Relaxed structures from a DFT study of Ge on Hf's site near the interface of amorphous HfO2 on amorphous SiO2

They can include metastable forms and reference structures, such as a clean host or a free molecule. Learned potentials proposed many of the starting structures, and made any amorphous part.

A periodic cell (GeHf39O150Si35), relaxed in HSE06:
225
Lattice="11 0 0 0 11 0 0 0 24.3671" pbc="T T T"
O 6.945 3.629 0.04
Ge 3.362 0.352 0.116
Si 7.965 2.37 0.173
Hf 7.847 7.359 0.189
O 1.249 3.323 0.524
O 0.816 8.854 0.574
Hf 4.202 7.479 0.894
O 1.834 0.387 1.036
O 7.031 1.234 0.95
O 9.276 2.837 1.051
Hf 10.557 4.707 1.121
O 6.093 8.018 1.24
O 8.908 8.674 1.404
Hf 10.967 10.527 1.367
O 8.655 5.821 1.472
Hf 7.335 10.118 1.551
O 4.023 0.925 1.741
O 9.091 0.14 1.954
Hf 2.272 2.213 2.094
O 3.195 8.981 2.09
O 0.625 5.889 2.289
O 3.374 6.516 2.468
O 4.161 3.332 2.58
O 0.23 1.372 2.707
Hf 5.681 1.94 2.73
O 5.776 10.778 2.894
O 7.393 3.005 2.962
O 0.203 9.184 2.962
Hf 9.284 1.9 3.057
O 9.835 4.128 3.2
Hf 7.921 4.968 3.231
Hf 1.716 7.693 3.188
O 1.521 3.465 3.432
Hf 9.373 8.327 3.395
O 7.56 9.188 3.368
Hf 3.677 10.38 3.413
O 6.007 5.497 3.644
Hf 4.04 5.08 3.731
O 2.562 1.006 3.837
O 8.185 0.624 4.311
Hf 0.407 5.03 4.316
O 8.354 6.7 4.314
O 10.926 7.136 4.382
O 2.213 5.972 4.63
O 2.663 8.758 4.595
O 5.431 1.658 4.668
Hf 6.615 10.157 4.852
Hf 1.185 1.984 5.014
O 10.059 2.302 5.092
O 4.618 10.158 5.15
O 3.877 3.848 5.35
O 9.35 9.119 5.308
O 7.695 4.441 5.432
O 6.138 8.21 5.452
O 0.327 0.174 5.644
O 4.52 6.273 5.578
Hf 6.592 6.27 5.674
O 1.273 3.873 5.825
Hf 9.23 0.318 6.018
O 10.205 5.312 5.995
Hf 4.114 8.363 6.144
Hf 9.864 7.318 6.191
Hf 4.492 2.188 6.364
Hf 9.143 3.604 6.543
O 2.459 1.628 6.607
Hf 2.758 5.138 6.601
O 7.327 10.655 6.665
O 8.423 1.821 7.102
O 8.083 6.81 7.053
O 0.483 8.035 7.136
Hf 0.862 10.071 7.182
O 2.8 9.696 7.374
O 4.923 0.537 7.529
O 3.175 6.999 7.46
O 5.956 2.867 7.603
O 9.849 10.326 7.726
O 3.45 3.659 7.949
O 5.096 8.728 7.9
O 0.041 3.032 8.002
O 1.271 5.503 8.037
O 5.856 5.757 8.087
Hf 6.814 0.965 8.218
O 8.848 4.261 8.425
Hf 1.855 2.227 8.515
O 0.93 0.434 8.658
Hf 1.692 7.413 8.8
Hf 7.816 6.018 8.931
Hf 4.06 10.316 8.954
Hf 5.145 3.993 9.246
Hf 10.841 4.616 9.231
O 9.805 6.471 9.292
Hf 4.928 7.346 9.335
O 3.357 1.25 9.504
O 8.46 1.105 9.618
O 0.44 8.927 9.595
O 6.136 10.429 9.575
O 3.212 8.464 9.672
Hf 10.137 10.773 9.703
O 6.958 7.572 9.812
O 3.836 5.756 9.928
O 5.992 2.183 10.052
O 6.927 4.592 10.172
O 1.41 3.523 10.27
O 1.101 6.266 10.501
Hf 7.993 2.868 10.589
O 9.085 9.256 10.638
O 9.855 3.671 10.87
Hf 10.429 7.662 10.911
O 4.015 3.615 11.007
Hf 7.081 9.334 10.985
O 10.864 0.904 11.094
O 5.152 8.318 11.288
O 3.924 10.562 11.258
Hf 4.213 1.647 11.393
Hf 2.615 5.049 11.435
Hf 0.292 2.601 11.887
O 9.013 6.634 11.944
Si 4.208 9.286 12.204
O 7.356 10.869 12.156
O 2.386 1.871 12.342
O 7.874 2.401 12.449
O 0.374 7.93 12.588
O 5.451 1.542 12.903
Si 7.011 1.157 13.05
O 1.025 4.338 12.965
O 3.501 5.894 12.98
O 7.286 8.201 12.99
O 2.959 8.685 13.029
Si 8.427 7.063 13.358
O 5.237 9.726 13.409
Si 1.854 1.414 13.84
O 0.328 1.89 13.761
O 1.986 10.845 13.997
Si 0.081 7.628 14.134
Si 6.181 8.652 14.15
O 7.733 5.88 14.201
O 9.645 4.161 14.277
O 9.481 7.825 14.33
Si 0.24 4.571 14.414
Si 4.327 6.035 14.351
O 5.369 7.294 14.398
Si 2.34 9.347 14.389
O 7.446 0.881 14.578
O 5.065 4.607 14.59
O 0.429 6.15 14.635
O 2.788 2.157 14.903
O 1.014 8.641 14.962
Si 8.407 4.758 15.164
O 7.055 9.355 15.312
O 3.426 9.335 15.583
O 7.209 3.816 15.75
O 3.456 6.294 15.707
O 0.711 3.894 15.8
Si 7.644 10.831 15.763
Si 5.591 3.919 15.965
O 4.923 2.474 16.288
O 9.176 10.909 16.305
Si 3.376 2.013 16.397
O 9.135 5.426 16.438
O 3.076 0.53 16.928
O 0.267 1.47 16.854
O 6.762 0.26 17.035
Si 0.872 2.975 17.112
Si 3.335 9.958 17.072
O 5.05 4.85 17.196
Si 4.167 6.221 17.168
O 2.471 2.937 17.375
O 5.257 7.386 17.426
Si 9.98 0.696 17.48
O 4.705 9.862 17.848
Si 8.885 5.735 17.994
O 2.303 9.083 17.95
O 9.118 1.854 18.246
O 7.539 6.54 18.159
Si 6.145 10.382 18.218
O 3.04 6.487 18.296
O 0.131 3.514 18.455
O 10.111 6.602 18.546
O 6.993 9.042 18.542
Si 6.391 7.537 18.57
O 10.367 10.653 18.654
O 8.683 4.369 18.818
Si 2.535 7.87 19.011
Si 9.672 3.139 19.076
O 6.021 0.3 19.512
O 1.167 7.565 19.737
Si 10.616 7.268 19.916
O 5.849 7.137 20.042
O 3.576 8.364 20.156
O 9.85 8.655 20.24
Si 9.905 10.257 20.158
O 8.44 10.824 20.532
Si 7.024 0.567 20.721
O 9.691 2.892 20.692
O 7.216 2.154 20.799
Si 4.669 7.585 21.058
O 10.373 6.251 21.152
O 10.976 10.895 21.195
Si 8.375 2.882 21.645
O 3.938 6.315 21.723
O 7.836 4.345 22.047
O 6.264 0.088 22.052
O 5.345 8.581 22.152
O 5.187 4.194 22.538
Si 0.537 0.333 22.634
O 1.06 1.887 22.58
O 0.779 7.802 22.591
O 2.544 4.199 22.671
Si 10.511 6.772 22.687
Si 3.89 5.135 22.837
O 8.536 2.046 23.044
Si 5.872 9.855 22.977
O 1.88 10.342 22.965
Si 6.638 4.595 23.12
O 9.179 7.523 23.146
Si 1.971 2.908 23.441
O 6.671 6.114 23.578
Si 1.626 8.755 23.571
O 10.735 5.543 23.742
O 10.534 0.085 23.845
O 3.103 8.225 23.803
O 3.276 2.019 23.92
O 7.151 9.482 23.91
O 4.708 10.387 24.016
O 3.992 5.718 24.325

A periodic cell (GeHf39O150Si35), relaxed in HSE06:
225
Lattice="11 0 0 0 11 0 0 0 24.3671" pbc="T T T"
Si 8.009 2.388 0.156
Hf 7.75 7.256 0.27
Ge 3.47 0.027 0.364
O 1.142 3.314 0.514
Hf 4.251 7.301 0.811
O 7.071 1.271 0.925
O 1.143 8.646 0.977
O 9.297 2.829 1.08
Hf 10.517 4.638 1.112
O 1.95 0.207 1.414
O 6.095 7.364 1.417
O 8.823 8.694 1.405
O 3.895 9.494 1.424
O 8.641 5.819 1.539
Hf 0.013 10.558 1.542
Hf 7.379 10.248 1.596
O 4.151 1.035 1.772
O 9.122 0.194 1.986
Hf 2.366 2.244 2.028
O 0.61 5.842 2.254
O 3.29 6.689 2.425
O 4.144 3.431 2.591
O 0.221 1.345 2.809
Hf 5.676 2.031 2.806
O 7.408 3.039 2.972
Hf 1.429 7.667 2.993
O 5.859 10.918 2.954
Hf 9.27 1.943 3.11
O 0.005 9.22 3.057
O 9.792 4.137 3.228
Hf 7.868 4.999 3.275
Hf 3.694 10.437 3.278
O 1.501 3.476 3.385
Hf 9.203 8.307 3.398
O 7.428 9.186 3.352
Hf 3.963 5.175 3.721
O 5.953 5.46 3.746
O 2.67 1.104 3.849
O 2.691 8.82 4.086
O 8.169 0.632 4.318
Hf 0.389 4.998 4.306
O 10.828 7.106 4.299
O 8.269 6.712 4.379
O 2.149 6.003 4.62
O 5.455 1.748 4.737
Hf 6.57 10.18 4.876
Hf 1.188 1.968 4.953
O 10.038 2.309 5.113
O 4.565 10.167 5.072
O 3.857 3.918 5.339
O 9.247 9.119 5.307
O 7.672 4.456 5.485
O 6.099 8.224 5.479
O 0.303 0.17 5.645
O 4.439 6.347 5.555
Hf 6.52 6.262 5.739
O 1.25 3.856 5.805
Hf 9.2 0.335 6.025
O 10.194 5.326 5.994
Hf 4.076 8.404 6.091
Hf 9.812 7.321 6.168
Hf 4.445 2.245 6.373
O 2.426 1.647 6.607
Hf 9.139 3.619 6.565
Hf 2.706 5.17 6.58
O 7.297 10.681 6.682
O 8.393 1.841 7.112
O 8.065 6.832 7.074
O 0.442 8.056 7.097
Hf 0.813 10.098 7.208
O 2.764 9.722 7.279
O 3.113 7.037 7.429
O 4.894 0.558 7.498
O 5.916 2.89 7.63
O 9.806 10.353 7.736
O 5.045 8.741 7.837
O 3.416 3.692 7.94
O 0.008 3.055 8.013
O 1.229 5.515 8.034
O 5.836 5.784 8.038
Hf 6.779 0.994 8.213
O 8.824 4.28 8.445
Hf 1.827 2.252 8.501
O 0.9 0.458 8.68
Hf 1.642 7.425 8.776
Hf 7.797 6.039 8.938
Hf 4.021 10.347 8.912
Hf 5.111 4.01 9.255
Hf 10.812 4.63 9.252
O 9.782 6.489 9.3
Hf 4.888 7.373 9.301
O 3.337 1.268 9.493
O 8.418 1.126 9.63
O 3.173 8.5 9.62
O 0.403 8.946 9.567
O 6.08 10.436 9.559
Hf 10.088 10.799 9.714
O 6.912 7.595 9.791
O 3.827 5.776 9.917
O 5.959 2.199 10.073
O 6.888 4.613 10.168
O 1.385 3.538 10.272
O 1.083 6.29 10.5
Hf 7.956 2.883 10.613
O 9.044 9.269 10.632
O 9.827 3.675 10.887
Hf 10.405 7.689 10.909
O 3.982 3.624 11.008
Hf 7.035 9.345 10.98
O 10.819 0.906 11.118
O 5.106 8.324 11.269
O 3.897 10.572 11.261
Hf 4.202 1.648 11.396
Hf 2.595 5.065 11.438
Hf 0.28 2.605 11.892
O 8.999 6.639 11.929
Si 4.179 9.291 12.203
O 7.327 10.87 12.157
O 2.369 1.863 12.337
O 7.842 2.4 12.471
O 0.345 7.963 12.587
O 5.429 1.531 12.921
O 1.029 4.348 12.951
O 3.497 5.888 12.985
O 7.262 8.189 12.976
O 2.938 8.681 13.031
Si 6.991 1.147 13.077
Si 8.408 7.057 13.346
O 5.222 9.712 13.405
Si 1.844 1.402 13.837
O 0.326 1.906 13.766
O 1.95 10.83 13.989
Si 0.057 7.638 14.13
Si 6.168 8.641 14.149
O 7.731 5.859 14.182
O 9.655 4.153 14.268
O 9.455 7.822 14.324
Si 0.247 4.576 14.404
Si 4.33 6.014 14.355
O 5.365 7.279 14.405
Si 2.318 9.339 14.394
O 7.45 0.848 14.6
O 5.068 4.582 14.578
O 0.416 6.158 14.612
O 2.802 2.111 14.9
O 0.991 8.637 14.971
Si 8.41 4.744 15.15
O 7.051 9.334 15.31
O 3.407 9.32 15.585
O 7.218 3.787 15.723
O 3.468 6.261 15.717
O 0.744 3.91 15.784
Si 7.674 10.792 15.786
Si 5.6 3.877 15.944
O 4.946 2.422 16.26
O 9.221 10.834 16.308
Si 3.397 1.967 16.393
O 9.128 5.415 16.426
O 0.306 1.46 16.767
O 3.09 0.494 16.953
O 6.827 0.2 17.09
Si 0.903 2.959 17.075
Si 3.351 9.917 17.087
O 5.058 4.789 17.185
Si 4.175 6.16 17.179
Si 10.072 0.64 17.444
O 2.5 2.917 17.351
O 5.268 7.314 17.47
O 4.741 9.822 17.823
Si 8.899 5.662 17.999
O 2.342 9.02 17.975
O 9.178 1.772 18.204
O 7.563 6.469 18.21
O 3.036 6.409 18.297
Si 6.178 10.307 18.25
O 0.157 3.464 18.426
O 10.151 6.475 18.577
Si 6.402 7.453 18.618
O 7.004 8.955 18.57
O 10.607 10.657 18.624
O 8.687 4.266 18.768
Si 9.703 3.06 19.039
Si 2.559 7.794 19.028
O 6.056 0.176 19.582
O 1.198 7.486 19.775
Si 10.64 7.207 19.919
O 5.864 7.042 20.085
O 9.892 8.62 20.125
Si 10.063 10.213 20.095
O 3.602 8.262 20.173
O 8.619 10.87 20.305
Si 7.172 0.431 20.7
O 9.719 2.814 20.652
O 7.242 2.022 20.868
Si 4.666 7.468 21.098
O 10.364 6.282 21.212
O 0.055 10.707 21.286
Si 8.418 2.813 21.625
O 3.935 6.167 21.72
O 7.859 4.283 21.953
O 6.744 10.722 22.058
O 5.306 8.481 22.195
O 5.225 4.067 22.498
O 1.03 1.727 22.634
Si 0.564 0.161 22.744
O 2.576 3.983 22.663
Si 3.899 4.958 22.812
Si 10.364 6.796 22.752
O 0.613 7.835 22.862
Si 6.67 4.565 23.028
Si 5.809 9.806 22.958
O 8.643 2.047 23.058
O 9.032 7.558 23.149
O 1.863 10.195 23.229
O 6.672 6.099 23.415
Si 1.92 2.767 23.498
O 4.607 10.768 23.453
O 3.119 8.009 23.695
O 10.564 5.524 23.764
Si 1.666 8.608 23.778
O 10.575 10.914 23.98
O 6.748 9.344 24.219
O 3.039 1.862 24.253
O 3.986 5.517 24.315
O 7.033 3.67 24.357

A periodic cell (GeHf39O150Si35, charge -1, net moment 1 μB), relaxed in HSE06:
225
Lattice="11 0 0 0 11 0 0 0 24.3671" pbc="T T T"
O 6.944 3.627 0.042
O 5.155 10.284 -0.002
Ge 3.527 0.343 0.11
Hf 7.927 7.335 0.145
Si 7.96 2.362 0.175
O 1.151 3.324 0.538
O 0.735 8.876 0.456
Hf 4.222 7.59 0.877
O 7.053 1.233 0.973
O 1.863 0.384 1.061
O 9.272 2.812 1.051
Hf 10.559 4.658 1.126
O 6.154 8.037 1.212
Hf 0.013 10.543 1.312
O 8.907 8.616 1.413
O 8.662 5.775 1.454
Hf 7.28 10.052 1.5
O 4.07 0.904 1.8
O 9.103 0.085 1.95
Hf 2.328 2.208 2.023
O 3.183 8.988 2.12
O 0.629 5.899 2.267
O 3.423 6.549 2.457
O 4.224 3.343 2.587
Hf 5.712 1.931 2.747
O 0.234 1.391 2.772
O 0.244 9.17 2.917
O 5.797 10.764 2.926
Hf 9.278 1.852 3.028
O 7.411 3.012 2.974
O 9.849 4.12 3.201
Hf 7.943 4.967 3.211
Hf 1.744 7.696 3.194
O 7.566 9.181 3.349
O 1.564 3.491 3.389
Hf 9.403 8.355 3.373
Hf 3.689 10.405 3.416
O 6.027 5.512 3.64
Hf 4.055 5.085 3.7
O 2.593 1.031 3.836
O 8.18 0.614 4.312
Hf 0.424 5.036 4.278
O 8.376 6.707 4.303
O 10.94 7.146 4.375
O 2.23 5.977 4.615
O 2.656 8.761 4.627
O 5.452 1.658 4.688
Hf 6.633 10.147 4.838
Hf 1.171 1.993 4.937
O 10.04 2.295 5.096
O 4.629 10.158 5.157
O 9.354 9.133 5.304
O 3.9 3.867 5.351
O 7.695 4.446 5.433
O 6.151 8.214 5.453
O 0.325 0.18 5.612
O 4.529 6.286 5.572
Hf 6.6 6.274 5.635
O 1.277 3.87 5.796
Hf 9.23 0.339 6.013
O 10.216 5.313 5.973
Hf 4.121 8.366 6.135
Hf 9.859 7.316 6.162
Hf 4.483 2.191 6.349
Hf 9.149 3.613 6.519
O 2.45 1.633 6.58
Hf 2.757 5.144 6.575
O 7.331 10.662 6.669
O 8.082 6.803 7.043
O 8.417 1.836 7.108
O 0.47 8.044 7.134
Hf 0.864 10.079 7.139
O 2.795 9.692 7.378
O 4.916 0.541 7.53
O 3.178 6.998 7.46
O 5.942 2.869 7.607
O 9.86 10.337 7.716
O 3.438 3.67 7.947
O 5.094 8.735 7.904
O 0.043 3.037 8.003
O 1.261 5.514 8.024
O 5.839 5.758 8.111
Hf 6.812 0.965 8.202
O 8.856 4.274 8.41
Hf 1.852 2.227 8.473
O 0.938 0.428 8.635
Hf 1.686 7.423 8.785
Hf 7.807 6.014 8.918
Hf 4.049 10.322 8.945
Hf 5.137 3.996 9.238
Hf 10.841 4.624 9.222
O 9.791 6.473 9.306
Hf 4.924 7.351 9.333
O 3.346 1.26 9.497
O 8.452 1.095 9.619
O 0.431 8.928 9.612
O 6.132 10.433 9.578
O 3.206 8.467 9.675
Hf 10.151 10.765 9.688
O 6.956 7.573 9.815
O 3.826 5.768 9.939
O 5.98 2.185 10.059
O 6.93 4.583 10.164
O 1.407 3.539 10.271
O 1.095 6.274 10.494
Hf 7.986 2.858 10.584
O 9.08 9.265 10.641
O 9.845 3.672 10.866
Hf 10.416 7.661 10.909
O 4.008 3.626 11.009
Hf 7.077 9.342 10.976
O 10.866 0.911 11.078
O 5.149 8.327 11.294
O 3.914 10.57 11.253
Hf 4.205 1.657 11.374
Hf 2.609 5.061 11.429
Hf 0.292 2.611 11.867
O 8.989 6.649 11.953
Si 4.194 9.294 12.197
O 7.332 10.861 12.182
O 2.379 1.88 12.337
O 7.859 2.396 12.447
O 0.362 7.907 12.594
O 5.427 1.552 12.899
O 1.006 4.347 12.97
O 3.49 5.896 12.997
O 7.267 8.216 13.011
O 2.934 8.695 13.009
Si 6.983 1.163 13.053
Si 8.404 7.075 13.366
O 5.204 9.735 13.421
Si 1.839 1.424 13.829
O 0.317 1.908 13.752
O 1.948 10.851 13.981
Si 0.062 7.62 14.138
O 7.715 5.888 14.21
Si 6.158 8.673 14.162
O 9.627 4.166 14.297
O 9.464 7.828 14.339
Si 0.226 4.568 14.419
Si 4.316 6.044 14.365
O 5.352 7.311 14.42
Si 2.307 9.353 14.365
O 7.385 0.913 14.598
O 5.064 4.621 14.607
O 0.412 6.147 14.654
O 2.78 2.151 14.899
O 0.99 8.645 14.955
Si 8.399 4.78 15.181
O 7.021 9.391 15.328
O 3.389 9.34 15.56
O 3.449 6.293 15.728
O 7.206 3.838 15.78
O 0.7 3.891 15.807
Si 7.625 10.864 15.775
Si 5.585 3.925 15.979
O 4.92 2.472 16.282
O 9.175 10.956 16.257
Si 3.372 2.012 16.391
O 9.137 5.468 16.439
O 3.065 0.533 16.929
O 0.274 1.469 16.869
Si 3.33 9.959 17.048
O 6.811 0.286 17.098
Si 0.873 2.976 17.121
O 5.032 4.839 17.216
Si 4.154 6.213 17.192
O 2.476 2.944 17.369
Si 9.961 0.712 17.465
O 5.243 7.373 17.464
O 4.737 9.856 17.741
Si 8.9 5.786 17.996
O 2.326 9.088 17.96
O 9.121 1.888 18.232
O 7.529 6.546 18.164
Si 6.134 10.384 18.233
O 3.027 6.484 18.318
O 0.148 3.516 18.471
O 10.098 6.703 18.534
Si 6.384 7.537 18.599
O 6.977 9.043 18.559
O 10.289 10.629 18.617
O 8.723 4.415 18.815
Si 2.557 7.883 19.032
Si 9.678 3.16 19.081
O 5.905 0.264 19.544
O 1.187 7.591 19.758
Si 10.632 7.306 19.93
O 5.874 7.144 20.082
Si 9.838 10.301 20.145
O 3.62 8.382 20.153
O 9.918 8.704 20.323
O 8.318 10.746 20.453
Si 6.944 0.53 20.734
O 9.648 2.906 20.689
O 7.18 2.112 20.789
O 10.777 0.154 21.138
O 10.38 6.213 21.094
Si 4.687 7.602 21.092
Si 8.327 2.865 21.635
O 3.926 6.331 21.716
O 7.765 4.322 22.013
O 6.248 0.056 22.101
O 5.359 8.576 22.209
Si 0.501 0.34 22.573
O 1.242 1.822 22.598
O 5.141 4.212 22.59
O 1.596 10.123 22.628
O 2.516 4.231 22.71
Si 10.573 6.604 22.667
O 0.943 7.474 22.662
Si 3.855 5.177 22.861
O 8.501 2.041 23.034
Si 6.612 4.595 23.131
O 9.302 7.439 23.145
Si 6.016 9.789 23.053
Si 1.985 2.932 23.512
Si 1.587 8.712 23.481
O 6.682 6.117 23.566
O 10.667 5.326 23.667
O 10.542 0.207 23.841
O 3.122 8.405 23.82
O 7.395 9.37 23.804
O 3.265 2.237 24.28
O 3.959 5.833 24.315

A periodic cell (GeHf39O150Si35, charge -2), relaxed in HSE06:
225
Lattice="11 0 0 0 11 0 0 0 24.3671" pbc="T T T"
Si 8.096 2.475 0.163
Hf 7.773 7.397 0.221
O 1.097 3.487 0.497
O 0.799 8.998 0.486
Hf 4.075 7.449 0.947
O 7.252 1.326 0.989
O 9.364 2.949 1.067
Hf 10.577 4.816 1.166
O 5.971 7.821 1.209
O 8.607 5.907 1.537
O 8.862 8.657 1.468
Hf 0.255 10.627 1.46
O 2.131 0.283 1.635
O 4.371 1.294 1.614
Hf 7.561 10.264 1.615
O 9.321 0.179 2.009
Hf 2.445 2.321 1.961
O 0.624 6.014 2.341
O 3.139 8.861 2.342
O 3.295 6.462 2.541
O 4.378 3.469 2.678
O 0.354 1.59 2.835
O 5.876 10.885 2.775
Hf 5.822 2.055 2.905
Hf 3.735 10.664 2.861
O 7.487 3.135 2.986
O 0.237 9.143 2.969
Hf 9.367 2.002 3.056
O 9.86 4.231 3.221
Hf 7.929 5.083 3.283
O 1.712 3.649 3.363
Hf 1.702 7.709 3.398
Hf 9.406 8.346 3.415
O 7.616 9.312 3.453
O 6.019 5.594 3.713
O 2.881 1.276 3.831
Hf 4.031 5.117 3.798
O 8.178 0.74 4.233
Hf 0.441 5.029 4.344
O 8.327 6.793 4.415
O 10.857 7.083 4.427
O 4.399 10.001 4.731
O 5.576 1.523 4.811
O 2.203 5.996 4.759
Hf 6.438 10.262 4.791
Hf 1.28 2.025 4.852
O 10.065 2.389 5.07
O 2.13 8.693 5.121
O 9.539 9.143 5.311
O 0.336 0.253 5.417
O 3.972 3.877 5.438
O 7.662 4.499 5.48
O 6.099 8.315 5.476
O 4.491 6.361 5.6
Hf 6.549 6.376 5.688
O 1.309 3.843 5.817
Hf 9.252 0.323 5.914
O 10.214 5.287 6.06
Hf 4.027 8.424 6.114
Hf 9.815 7.287 6.22
Hf 4.468 2.157 6.391
Hf 9.103 3.599 6.511
O 2.474 1.6 6.558
O 7.339 10.639 6.566
Hf 2.763 5.115 6.664
Hf 0.976 9.872 6.689
O 8.438 1.783 7.061
O 8.042 6.824 7.108
O 0.421 7.952 7.233
O 2.833 9.687 7.37
O 4.93 0.444 7.462
O 3.185 6.972 7.536
O 9.942 10.268 7.554
O 5.954 2.788 7.653
O 5.073 8.692 7.882
O 0.043 2.966 8.026
O 3.433 3.586 7.985
Hf 6.843 0.886 8.146
O 1.271 5.469 8.082
O 5.814 5.696 8.116
O 1.023 0.217 8.351
O 8.833 4.194 8.434
Hf 1.795 2.046 8.457
Hf 1.674 7.391 8.837
Hf 7.785 5.94 8.945
Hf 4.038 10.284 8.947
Hf 10.842 4.552 9.227
Hf 5.117 3.931 9.262
O 9.764 6.392 9.349
Hf 4.894 7.307 9.302
O 3.354 1.199 9.504
O 6.137 10.38 9.539
Hf 10.288 10.624 9.487
O 8.451 1.018 9.559
O 3.201 8.46 9.693
O 0.443 8.867 9.707
O 6.927 7.5 9.822
O 3.811 5.727 9.962
O 5.965 2.115 10.092
O 6.917 4.509 10.177
O 1.421 3.518 10.282
Hf 7.996 2.767 10.525
O 1.084 6.251 10.547
O 9.076 9.215 10.548
O 0.072 0.943 10.714
O 9.846 3.593 10.862
Hf 10.385 7.611 10.934
Hf 7.091 9.297 10.922
O 4.014 3.576 11.036
O 5.155 8.289 11.294
O 3.929 10.533 11.278
Hf 4.248 1.607 11.384
Hf 2.593 5.002 11.427
Hf 0.309 2.519 11.796
O 8.996 6.592 12.023
Si 4.205 9.246 12.205
O 7.315 10.776 12.177
O 2.403 1.818 12.333
O 7.92 2.288 12.399
O 0.309 7.984 12.614
O 5.468 1.516 12.925
O 0.973 4.258 12.943
Si 7.02 1.096 13.039
O 3.455 5.833 13.023
O 7.264 8.173 13.025
O 2.951 8.624 13.026
Si 8.396 7.048 13.417
O 5.189 9.694 13.449
O 0.289 1.751 13.658
Si 1.832 1.345 13.797
O 1.988 10.781 13.994
Si 0.042 7.619 14.143
Si 6.149 8.627 14.165
O 9.6 4.12 14.306
O 7.703 5.869 14.271
Si 0.198 4.537 14.37
Si 4.301 5.998 14.371
O 5.337 7.264 14.416
O 9.449 7.812 14.396
Si 2.333 9.283 14.384
O 7.467 0.84 14.577
O 5.061 4.58 14.616
O 0.387 6.118 14.574
O 2.726 2.102 14.892
O 1.013 8.584 14.988
Si 8.39 4.739 15.207
O 7.012 9.334 15.342
O 3.402 9.277 15.597
O 3.45 6.249 15.747
O 7.198 3.787 15.797
O 0.711 3.878 15.75
Si 7.623 10.804 15.781
Si 5.576 3.882 15.985
O 4.886 2.436 16.273
O 9.153 10.858 16.344
Si 3.339 1.966 16.374
O 9.142 5.419 16.463
O 0.238 1.472 16.789
O 3.038 0.487 16.922
O 6.744 0.269 17.048
Si 0.855 2.966 17.063
Si 3.31 9.915 17.076
O 5.048 4.804 17.228
Si 4.176 6.184 17.201
O 2.45 2.908 17.35
O 5.264 7.352 17.449
Si 9.979 0.696 17.468
O 4.695 9.843 17.823
Si 8.9 5.759 18.016
O 2.304 9.037 17.984
O 9.105 1.869 18.197
O 7.552 6.56 18.175
Si 6.116 10.387 18.228
O 3.069 6.452 18.344
O 0.119 3.516 18.402
O 6.975 9.051 18.532
O 10.118 6.636 18.571
Si 6.393 7.542 18.594
O 10.462 10.726 18.665
O 8.685 4.384 18.82
Si 9.668 3.142 19.041
Si 2.566 7.838 19.062
O 5.941 0.288 19.533
O 1.209 7.482 19.785
Si 10.639 7.289 19.953
O 5.879 7.166 20.077
O 3.615 8.371 20.179
O 9.97 8.728 20.24
Si 9.923 10.326 20.151
O 8.387 10.77 20.313
O 9.7 2.885 20.644
Si 7.022 0.511 20.697
O 7.239 2.092 20.809
Si 4.707 7.615 21.115
O 10.289 6.307 21.182
O 10.749 0.101 21.287
Si 8.396 2.872 21.612
O 3.963 6.339 21.741
O 7.805 4.33 21.933
O 6.426 10.969 22.067
O 5.382 8.579 22.225
O 1.149 1.983 22.467
Si 0.59 0.438 22.636
O 5.183 4.212 22.556
O 2.522 4.266 22.634
O 0.797 7.743 22.623
Si 10.453 6.84 22.725
O 1.732 10.27 22.692
Si 3.882 5.158 22.849
O 8.639 2.109 23.033
Si 6.668 4.628 23.057
Si 5.899 9.847 23.089
O 9.152 7.637 23.182
O 6.727 6.152 23.45
Si 1.871 3.037 23.46
Si 1.627 8.836 23.496
O 10.622 5.593 23.756
O 3.09 8.288 23.83
O 10.804 0.411 24.027
O 7.177 9.477 24.048
O 4.79 10.532 24.036
Ge 4.803 1.42 24.061
O 3.016 2.212 24.256
O 3.954 5.701 24.348
O 7.054 3.708 24.357
